Task: estimate the PBEsol on r2SCAN+rVV10 geometries result for an isolated slab of 16 cation layers cleaved from bulk rutile TiO2 (P42/mnm) along the (001) plane (bare) (remark: not checked against measurements; these methods wrongly put other TiO2 phases below rutile).
Answer: ΔE vs. bulk rutile (P42/mnm) 221.3 meV per cation

Q: What does PBEsol + Boltzmann transport with a constant mean free path give for Ba7Al4Ge9 [Fmm2] (r2SCAN structure, axes c < a < b) (remark: not checked against measurements)?
A: The Δρ_⊥/ρ_0 (orbital, averaged over three axes, Bλ = 100 T·nm) is 3.5 %, the Δρ_⊥/ρ_0 (orbital, averaged over three axes, Bλ = 1000 T·nm) is 110 %, the longitudinal orbital magnetoresistance Δρ/ρ at Bℓ = 100 T nm, averaged over three axes is 1.2 % and the longitudinal orbital magnetoresistance Δρ/ρ at Bℓ = 1000 T nm, averaged over three axes is 18 %.

Q: What does r2SCAN+rVV10 give for Hf(NMe2)4 adsorbed on hydroxylated monoclinic HfO2(001), with 7.6 bridging OH per nm² (coverage 0.95 per nm², intact) (remark: at best metastable, as a reacted form is lower in r2SCAN+rVV10)?
A: The net QTAIM charge of the adsorbate is 0.12 e and the adsorption-induced vacuum level shift is -0.57 eV.

Q: What does r²SCAN give for Na-for-W substitution in amorphous W2N (mean over sites) (remark: not checked against measurements; a learned potential made the glass; only 1 site gave a value; sites were chosen for an easy hop of the host's atom)?
A: The attractive interaction energy with a neighbouring W vacancy (negative if repulsive) is 0.56 eV, the energy barrier for hopping into an adjacent W vacancy is 0.17 eV and the Q − Q_self for the vacancy hop, with W as the self-diffusing atom (barrier difference less binding) is -2.18 eV.

Task: estimate the LC-ωPBE-D3(BJ)/SMD//B3LYP-D4 with no outer waters result for the aqueous equilibrium [CeF2(H2O)6]⁺ + F⁻ ⇌ [CeF3(H2O)3] + 3 H2O (remark: the same calculation in ωB97M-V/SMD missed its lab check; the method's mean absolute error on like measurements is 8.8 log units).
Answer: binding constant expressed as log10 K at 25 °C 14.9

Q: What does r2SCAN ΔSCF on r2SCAN+rVV10 geometries give for a surface Rh atom (bonded to 9 Rh, and to Cl of the adsorbate; 0.1 Å above the adsorbate-free surface's top heavy atom; one of 4 alike) beside intact adsorbed TaCl5 on pristine Rh(111) (coverage 1.01 per nm²) (remark: its lab check passed, but had no case like this)?
A: The Rh 3d5/2 core-level binding energy (CLBE, Fermi-level reference, aligned to one measured peak) is 306.83 eV, the Rh 3d5/2 chemical shift referenced to the substrate's own Rh 3d5/2 line is -0.39 eV, the Rh 3d5/2 BE shift from the substrate line (initial-state part only) is -0.47 eV and the final-state relaxation term in BE(Rh 3d5/2) − BE(substrate Rh 3d5/2) is 0.08 eV.

Q: What does DD-r2SCAN + one-dimensional multiphonon theory with HSE06 coupling give for platinum in an interstitial position in wurtzite gallium nitride [P6_3mc, no. 186] (net spin 1 μB at charge +1 and 0 μB at charge 0) (remark: other routes probably dominate; depends on where the coupling is taken; such values missed their lab check badly, and real capture can be far faster)?
A: The direct multiphonon electron capture cross-section at 300 K, charge state +1 is 4.3e-23 cm².

Task: estimate the scalar-relativistic r2SCAN result for an isolated pair of neutral Zn and Se atoms (lowest electronic state found, classical scattering by the repulsive part of the potential, by centre-of-mass energy) (remark: not checked against measurements).
Answer: transport cross section at 100 eV 3.66 Å², transport cross section at 300 eV 2.34 Å², transport cross section at 1000 eV 1.32 Å² and transport cross section at 3000 eV 0.678 Å²

Task: estimate the PBEsol ΔSCF on r2SCAN+rVV10 geometries result for a surface Mo atom (bonded to 2 O and 10 Mo, and to N of the adsorbate; 0.9 Å below the adsorbate-free surface's top heavy atom) beside adsorbed atomic N on Mo(110), with half a layer of O in threefold hollows (2×1) (coverage 0.89 per nm²).
Answer: Mo 3d5/2 core-level binding energy (CLBE, Fermi-level reference, aligned to one measured peak) 228.50 eV and Mo 3d5/2 chemical shift referenced to the substrate's own Mo 3d5/2 line 0.61 eV

Q: What does rev-vdW-DF2 give for ring-closed C(C(CH2)(CH3))CHCHC(CH3)CHCH adsorbed on ruthenium (0001)?
A: The d(C_ads–Ru_surf), shortest is 2.13 Å and the longest C–C bond in the adsorbed species is 1.51 Å.

Task: estimate the r²SCAN result for Mo substituting for Si at the coincidence interface of tetragonal MoSi2(110) with bcc Ta(110) (substituting on the most open Si site, one antisite atom per 1.06 nm², matched at 3:7 surface cells, rotated by 24.7°, Ta strained by 1.4% and -3.1%) (remark: not checked against measurements; an idealized interface, with no sites tried inside the Ta).
Answer: solute segregation energy, referenced to a substitutional site in bulk MoSi2 (negative values favour segregation) -2.05 eV

Task: estimate the HSE06-D3(BJ) on r2SCAN+rVV10 geometries result for one O atom on free-standing monolayer 1H-MoS2 with O in place of one S of the upper face (where it lands from above).
Answer: theoretical HOMO–LUMO gap at the Γ point in a periodic sheet of 81 atoms 2.12 eV

Q: What does scalar-relativistic PBE0 give for a pair of neutral C and Ne atoms in vacuum (lowest electronic state found, head-on collision, by centre-of-mass energy) (remark: not checked against measurements)?
A: The minimum interatomic separation R_min in a collision at 1000 eV is 0.2437 Å and the minimum interatomic separation R_min in a collision at 3000 eV is 0.1331 Å.

Task: estimate the r²SCAN result for an O atom (bonded to 1 In, 1 Ga and 1 Zn; 3.34 Å from the defect) at an O vacancy (charge 0; the missing O was bonded to 2 In and 1 Ga; nearest metals Ga at 1.7 Å, In at 2.0 Å, In at 2.5 Å, Zn at 2.9 Å and In at 3.0 Å) in a-InGaZnO4 model prepared by cooling at 270 K/ps (remark: not checked against measurements; a learned potential made the glass; with the core hole its sign may differ).
Answer: O 1s BE shift (initial state only) vs. mean O BE of the defect-free film -0.35 eV and O 1s binding energy shift in the initial-state approximation, relative to the same atom without the defect -0.18 eV

Q: What does ωB97M-V//ωB97X-D3(BJ) give for gaseous NHF⁻ (triplet, in loosely held pieces, anion of: fluorohydridonitrogen)?
A: The singlet energy relative to the triplet (without ZPE) is 0.27 eV.

Q: What does ωB97M-V/C-PCM//B3LYP-D4 with no outer waters and a literature proton hydration energy give for the reduction half-reaction [FeF2(H2O)4]⁺ + e⁻ → [FeF2(H2O)4] in water (remark: the same calculation in ωB97M-V/SMD missed its lab check)?
A: The standard half-cell reduction potential versus SHE is 1.00 V.

Task: estimate the transition-state theory with Eckart tunneling on PBE0-D3(BJ)//ωB97X-D3(BJ) result for the gas-phase formation of Mo(CH3O)Cl3 and HCl from MoCl4 and CH3OH by protonolysis (remark: the same calculation in ωB97M-V missed its lab check on rates).
Answer: log₁₀[k_∞(100 °C)/(cm³ molec⁻¹ s⁻¹)] -13.5, log₁₀[k_∞(200 °C)/(cm³ molec⁻¹ s⁻¹)] -13.5, log₁₀[k_∞(300 °C)/(cm³ molec⁻¹ s⁻¹)] -13.4 and log₁₀[k_∞(400 °C)/(cm³ molec⁻¹ s⁻¹)] -13.3

Q: What does r2SCAN+rVV10 on rev-vdW-DF2 geometries give for an ordered monolayer of the carboxylic acid C12H24O3 (R-COOH → RCOO* + H*, R = 11-hydroxyundecyl, H* on a surface anion) on bare monoclinic WO3(001) (3.69 molecules per nm², 2 per cell) (remark: this kind of calculation missed its lab check; such changes were mostly too negative; protons moved, so the layer isn't quite the equation's product)?
A: The vacuum level shift ΔE_vac on coating, excluding band bending is -1.77 eV.

Task: estimate the scalar-relativistic Hartree-Fock result for a pair of neutral Tc and Au atoms in vacuum (lowest electronic state found, spin-unrestricted) (remark: unlike r2SCAN's).
Answer: net number of unpaired electrons at 0.45 Å 2, net number of unpaired electrons at 0.6 Å 4, net number of unpaired electrons at 0.7 Å 4, net number of unpaired electrons at 0.9 Å 4 and net number of unpaired electrons at 1.8 Å 6

Task: estimate the rev-vdW-DF2 on r2SCAN+rVV10 geometries result for one Cr atom on free-standing pristine monolayer GaSe (remark: not checked against measurements; a trap on the path costs more to leave).
Answer: through-sheet diffusion barrier from where the atom lands 0.52 eV

Q: What does HSE06 on r2SCAN geometries give for an In atom (bonded to 5 O; 3.06 Å from the defect) at interstitial H (charge +1; as a hydroxyl; nearest metals Ga at 2.4 Å, Ga at 2.5 Å, Ga at 2.6 Å, Ga at 2.6 Å and In at 2.7 Å) in a-InGaZnO (In:Ga:Zn = 1:4:1) (remark: such values missed their lab check, which had only other elements; a learned potential made the glass)?
A: The C_Q(¹¹⁵In) is -374 MHz.

Q: What does HSE06 on r2SCAN+rVV10 geometries give for antipolar orthorhombic (Pbca) Hf0.5Zr0.5O2 with Al on 6.25% of the cation sites and compensating vacancies on 1.56% of the O sites (clamped to the polar phase's (111) plane at -1% biaxial strain, in its own lowest orientation, one quasi-random Hf15Zr15Al2O63 cell) (remark: not checked against measurements)?
A: The highest occupied electronic level measured from that of the polar Pca2_1 film, with energies lined up at the anions is 0.07 eV and the CBO with respect to the polar Pca21 film, aligned at the anions is 0.05 eV.

Task: estimate the DD-PBE0 result for one added water molecule (whole or as two hydroxyls) in amorphous In-Ga-Zn oxide (In:Ga:Zn = 2:1:3) (at a site beside a void where it rests at charge 0 as two hydroxyls, with O bonded to Zn at 1.97 Å, Zn at 2.08 Å, In at 2.26 Å, and O bonded to Ga at 1.84 Å, Zn at 2.04 Å) (remark: a learned potential made the glass; not checked against measurements, and a related check on crystals missed; one site in one model).
Answer: energy difference ΔE (two hydroxyls minus intact molecule) -0.26 eV

Q: What does detailed balance with unit sticking on rev-vdW-DF2 give for Al(CH3CH(CH2)CH3)2(EtCp) adsorbed on Al-terminated RuAl(100) (remark: this method missed its lab check on binding energies)?
A: The log10 of the rate constant for desorption in s⁻¹ at 200 °C is -1.3, the log10 of the rate constant for desorption in s⁻¹ at 300 °C is 2.5 and the log10 of the rate constant for desorption in s⁻¹ at 400 °C is 5.0.

Task: estimate the r2SCAN on r2SCAN+rVV10 geometries result for a free-standing (001) slab of polar orthorhombic (Pca21) ZrO2 with 6 cation layers (polar axis c, 1×2 cell, with 2 × (OH⁻ added on the positive face and H⁺ added on the negative face), doped with 1 Ti for Zr per 53 Å² cell, dopants in the outermost cation layer at the polarization's positive face) (remark: not checked against measurements).
Answer: solution energy with chemical potentials set by rutile TiO2 and m-ZrO2 -0.658 eV per Ti

Q: What does r²SCAN give for a Zn atom (bonded to 4 O; 3.05 Å from the defect) at an O vacancy (charge +2; the missing O was bonded to 1 In and 3 Zn; nearest metals Zn at 1.9 Å, In at 2.6 Å, Zn at 2.7 Å, Zn at 2.7 Å and Zn at 3.1 Å) in a-InZnO (In:Zn = 1:3) (remark: not checked against measurements; a learned potential made the glass; without the cell's charged background, about 0.2 eV higher per unit of positive charge; with the core hole its sign may differ)?
A: The Zn 1s BE shift (initial state only) vs. mean Zn BE of the defect-free film is 0.72 eV and the Zn 1s binding energy shift in the initial-state approximation, relative to the same atom without the defect is 0.59 eV.

Task: estimate the LC-ωPBE-D3(BJ)/SMD//B3LYP-D4 result for Si–O bond cleavage in Si(OH)3-OSi(OH)3 (SiO2 cluster model) by two HF molecules in aqueous solution (3 further explicit waters, etchant at 1 mol/L, its parts already together, associative path) (remark: this method missed its lab check).
Answer: ΔG of the reactant complex vs. separated reactants (25 °C) 24.1 kJ/mol, first transition-state free energy referenced to the reactants at infinite separation (silicon–fluorine bond formation, 25 °C) 56.2 kJ/mol, free energy of the adduct intermediate relative to the isolated reactants at 25 °C 36.9 kJ/mol, ΔG‡ of TS2 (Si–O scission with 2 H transfers, 25 °C) measured from the separated reactants 48.8 kJ/mol and product-complex free energy at 25 °C, referenced to the free reactants 19.7 kJ/mol

Q: What does harmonic transition-state theory on rev-vdW-DF2 give for the surface reaction AlH2Br_ads → AlHBr_ads + H_ads on single-crystal W(110) (remark: this method missed its lab check on barriers)?
A: The log10 k_f(200 °C) in s⁻¹ is 12.9, the log10 k_f(300 °C) in s⁻¹ is 12.9, the log10 k_f(400 °C) in s⁻¹ is 12.9, the base-10 logarithm of the per-site reverse rate constant in s⁻¹ at 300 °C and unit coverages is 11.2 and the base-10 logarithm of the reactive sticking coefficient at 300 °C is 0.0.

Task: estimate the HSE06 result for YNiGa2 [Cmcm] (r2SCAN structure, axes a < c < b).
Answer: specific Sharvin conductance, (001) plane 0.326 ×10¹⁵ S/m², specific Sharvin conductance, (100) plane 0.537 ×10¹⁵ S/m², specific Sharvin conductance, (010) plane 0.343 ×10¹⁵ S/m², specific Sharvin conductance, (110) plane 0.522 ×10¹⁵ S/m², specific Sharvin conductance, (101) plane 0.499 ×10¹⁵ S/m² and specific Sharvin conductance, (011) plane 0.377 ×10¹⁵ S/m²

Q: What does PBEsol on r2SCAN+rVV10 geometries give for perovskite SrTiO3 with 2 Nb for Ti and 1 Sr vacancy in 8 formula units (lowest arrangement found, stress-free, space group P2, pseudocubic axes a ≤ b ≤ c) (remark: not checked against measurements)?
A: The average a-axis dynamical effective charge of titanium is 7.21 e, the bb component of the Born effective charge tensor averaged over Ti sites is 7.21 e, the mean Z*_cc(Ti) is 6.62 e, the average a-axis dynamical effective charge of oxygen is -3.19 e, the bb component of the Born effective charge tensor averaged over O sites is -3.21 e and the mean Z*_cc(O) is -3.08 e.

Q: What does B2GP-PLYP-D3(BJ)//ωB97X-D3(BJ) give for Cl⁻ formation from gaseous ZrCl3(O2CH) by electron-induced ion-pair dissociation, leaving ZrCl2(O2CH)⁺ (remark: not checked against measurements)?
A: The thermochemical reaction threshold ΔE(0 K) is 8.26 eV.

Q: What does optB88-vdW//rev-vdW-DF2 give for the surface reaction CH2NH2_ads → CHNH2_ads + H_ads on single-crystal Cu(111) (remark: the same calculation in rev-vdW-DF2 missed its lab check)?
A: The activation energy from the adsorbed reactant is 1.10 eV.